DFT results

r2SCAN+rVV10 run on NaSbBr2Cl4 (P42/m) finished: distance to the next valence band = 0.00 eV
r2SCAN+rVV10 run on WMo3S8 (P-6m2) finished: distance to the next valence band = 0.09 eV
r2SCAN run on RbPrCr2O8 (P-3m1) finished: distance to the next valence band = 0.01 eV
r2SCAN+rVV10 run on C9H13N3OSSn (P21) finished: distance to the next valence band = 0.26 eV
r2SCAN+rVV10 run on CsNaPtBr6 (P312) finished: distance to the next valence band = 0.00 eV
r2SCAN run on Ca7H12Br2 (P-6) finished: distance to the next valence band = 0.00 eV
r2SCAN run on BeHgS2 (I-42d) finished: distance to the next valence band = 0.11 eV
r2SCAN+rVV10 run on PdGeTeS2 (C2/m) finished: distance to the next valence band = 0.16 eV